Simulation summary

compound	system	functional	remark	result
amorphous InGaZnO4 (cooled at 270 K/ps)	O atom (bonded to 2 In and 2 Ga at 1.90 to 2.30 Å), defect-free, quenched sample 5	HSE06 on r2SCAN geometries	such values missed their lab check; a learned potential made the glass	quadrupole coupling C_Q of ¹⁷O -1.24 MHz
amorphous InGaZnO_x (In/Ga/Zn molar ratio 5/1/6)	O atom (bonded to 4 In; 1.71 Å from the defect) at an O vacancy holding one H (charge -1; as H on metal; the missing O was bonded to 4 In; nearest metals In at 1.7 Å, In at 2.2 Å, In at 2.3 Å, In at 2.6 Å and In at 3.7 Å)	r²SCAN	such values missed their lab check; a learned potential made the glass; it may ionize in a larger cell; metals trap two of the electrons, and in HSE06 such forms are almost never as stable as charge +1; the sign means little, as η is near 1	quadrupole coupling C_Q of ¹⁷O -2.06 MHz; field-gradient asymmetry η 0.93
amorphous InGaZnO_x (In/Ga/Zn molar ratio 1/3/2)	O atom (bonded to 2 Ga and 1 Zn at 1.82 to 1.99 Å), defect-free, quenched sample 4	r2SCAN with semicore states	such values missed their lab check; a learned potential made the glass	quadrupole coupling C_Q of ¹⁷O 5.26 MHz
amorphous In-Ga-Zn oxide (In:Ga:Zn = 2:3:1)	O atom (bonded to 3 Ga and 1 Zn; 3.54 Å from the defect) at an O vacancy holding one H (charge +1; as H on metal; the missing O was bonded to 1 In and 2 Ga; nearest metals Ga at 1.7 Å, In at 2.0 Å, Ga at 2.8 Å, Ga at 2.9 Å and Ga at 3.3 Å)	r²SCAN	such values missed their lab check; a learned potential made the glass	quadrupole coupling C_Q of ¹⁷O -1.64 MHz; field-gradient asymmetry η 0.69
amorphous InGaZnO_x (In/Ga/Zn molar ratio 1/3/6)	O atom (bonded to 3 Zn; 3.62 Å from the defect) at interstitial H (charge -1; as a hydroxyl; nearest metals Ga at 2.3 Å, Zn at 2.4 Å, Zn at 2.7 Å, Zn at 2.8 Å and In at 3.0 Å)	LAK on r2SCAN geometries	such values missed their lab check; a learned potential made the glass; metals trap two of the electrons, and in HSE06 such forms are almost never as stable as charge +1	quadrupole coupling C_Q of ¹⁷O 3.84 MHz
amorphous InGaZnO_x (In/Ga/Zn molar ratio 3/1/2)	O atom (bonded to 1 In, 1 Ga and 2 Zn; 3.10 Å from the defect) at interstitial H (charge -1; as H on metal; nearest metals Zn at 1.7 Å, In at 2.0 Å, Ga at 2.9 Å, Zn at 2.9 Å and Zn at 3.2 Å)	r²SCAN	such values missed their lab check; a learned potential made the glass; usually not the lowest form at this charge	quadrupole coupling C_Q of ¹⁷O 3.32 MHz; field-gradient asymmetry η 0.34
amorphous InGaZnO_x (In/Ga/Zn molar ratio 1/1/2)	O atom (bonded to 1 In and 3 Zn; 3.42 Å from the defect) at an O vacancy holding one H (charge +1; as H on metal; the missing O was bonded to 1 In, 1 Ga and 2 Zn; nearest metals In at 2.0 Å, Zn at 2.3 Å, Zn at 2.4 Å, Ga at 2.7 Å and Zn at 3.5 Å)	r²SCAN	such values missed their lab check; a learned potential made the glass; includes a lasting rearrangement of the glass	quadrupole coupling C_Q of ¹⁷O -3.18 MHz; field-gradient asymmetry η 0.52
amorphous InGaZnO_x (In/Ga/Zn molar ratio 4/2/3)	O atom (bonded to 2 In and 2 Zn at 1.98 to 2.27 Å), defect-free, quenched sample 6	LAK on r2SCAN geometries	such values missed their lab check; a learned potential made the glass	quadrupole coupling C_Q of ¹⁷O -2.31 MHz
amorphous InGaZnO_x (In/Ga/Zn molar ratio 3/1/1)	O atom (bonded to 1 In, 1 Ga and 2 Zn; 3.54 Å from the defect) at interstitial H (charge -1; as a hydroxyl; nearest metals Ga at 2.5 Å, In at 2.7 Å, In at 3.0 Å, In at 3.0 Å and In at 3.3 Å)	LAK on r2SCAN geometries	such values missed their lab check; a learned potential made the glass; it may ionize in a larger cell; metals trap two of the electrons, and in HSE06 such forms are almost never as stable as charge +1; includes a lasting rearrangement of the glass	quadrupole coupling C_Q of ¹⁷O -1.45 MHz
amorphous InGaZnO_x (In/Ga/Zn molar ratio 2/1/1)	O atom (bonded to 2 In and 1 Ga; to 2 In, 1 Ga and 1 Zn without the defect; 2.84 Å from the defect) at an O vacancy holding one H (charge +1; as H on metal; the missing O was bonded to 2 In, 1 Ga and 1 Zn; nearest metals In at 2.1 Å, Zn at 2.2 Å, In at 2.2 Å, Ga at 2.5 Å and Zn at 3.0 Å)	LAK on r2SCAN geometries	such values missed their lab check; a learned potential made the glass	quadrupole coupling C_Q of ¹⁷O 4.56 MHz
amorphous InGaZnO_x (In/Ga/Zn molar ratio 4/1/1)	O atom (bonded to 2 In and 1 Zn at 1.98 to 2.09 Å), defect-free, quenched sample 1	r2SCAN with semicore states	such values missed their lab check; a learned potential made the glass	quadrupole coupling C_Q of ¹⁷O 6.14 MHz
amorphous InGaZnO_x (In/Ga/Zn molar ratio 1/1/4)	O atom (bonded to 1 In, 1 Ga and 1 Zn; 3.46 Å from the defect) at interstitial H (charge -1; as H on metal; nearest metals In at 1.8 Å, In at 2.0 Å, Zn at 3.0 Å, Zn at 3.0 Å and Zn at 3.2 Å)	LAK on r2SCAN geometries	such values missed their lab check; a learned potential made the glass; usually not the lowest form at this charge; includes a lasting rearrangement of the glass	quadrupole coupling C_Q of ¹⁷O 4.54 MHz
amorphous Ga-Zn oxide (Ga:Zn = 5:1)	O atom (bonded to 3 Ga; 3.73 Å from the defect) at interstitial H (charge -1; as a hydroxyl; nearest metals Zn at 2.4 Å, Ga at 2.4 Å, Ga at 2.9 Å, Ga at 3.1 Å and Ga at 3.6 Å)	LAK on r2SCAN geometries	such values missed their lab check; a learned potential made the glass; metals trap two of the electrons, and in HSE06 such forms are almost never as stable as charge +1; includes a lasting rearrangement of the glass	quadrupole coupling C_Q of ¹⁷O 5.26 MHz
amorphous In-Ga mixed oxide with a molar In-to-Ga ratio of 3:1	O atom (bonded to 3 In and 1 Ga; 2.71 Å from the defect) at an O vacancy holding two H (charge +2; as one H on metal and a hydroxyl; the missing O was bonded to 1 In and 2 Ga; nearest metals Ga at 1.7 Å, Ga at 2.2 Å, In at 2.4 Å, In at 3.2 Å and Ga at 3.4 Å)	LAK on r2SCAN geometries	such values missed their lab check; a learned potential made the glass; includes a lasting rearrangement of the glass	quadrupole coupling C_Q of ¹⁷O 1.99 MHz
amorphous In-Ga-Zn oxide (In:Ga:Zn = 2:1:2)	O atom (bonded to 1 In, 1 Ga and 1 Zn; to 2 In, 1 Ga and 1 Zn without the defect; 2.86 Å from the defect) at an O vacancy holding two H (charge 0; as two H on metals; the missing O was bonded to 2 In, 1 Ga and 1 Zn; nearest metals Zn at 1.9 Å, In at 2.2 Å, Ga at 2.3 Å, In at 2.6 Å and Zn at 3.1 Å)	HSE06 on r2SCAN geometries	such values missed their lab check; a learned potential made the glass; includes a lasting rearrangement of the glass	quadrupole coupling C_Q of ¹⁷O -2.28 MHz
Ga2O3 in the amorphous state	O atom (bonded to 3 Ga; 3.26 Å from the defect) at an O vacancy holding one H (charge +1; as H on metal; the missing O was bonded to 3 Ga; nearest metals Ga at 1.9 Å, Ga at 2.2 Å, Ga at 2.3 Å, Ga at 3.3 Å and Ga at 3.7 Å)	HSE06 on r2SCAN geometries	such values missed their lab check; a learned potential made the glass	quadrupole coupling C_Q of ¹⁷O 4.91 MHz